DFT results

La6RhCo2 [P-31m], Y substituting for La, 1 in 18; r2SCAN+rVV10+SOC; electronic density of states near the Fermi level (within about 0.4 eV) 0.880 states/eV per atom
Mo<sub>2</sub>Ru<sub>5</sub> [#166], (11-20) slab, 6.7 Å thick film; DFT-LDA; electronic density of states near the Fermi level (within about 0.2 eV) 1.224 states/eV per atom
TaAu<sub>5</sub> [#12], (100) slab, 6.0 Å thick film; r2SCAN+SOC (remark: doubtful: it includes the strain energy of another functional's geometry); surface formation energy 1.07 J m⁻²
Hf<sub>3</sub>PtCu<sub>2</sub>Zn<sub>3</sub> [#189], (10-10) slab, 11.8 Å thick film; r2SCAN meta-GGA; surface formation energy 2.23 J m⁻²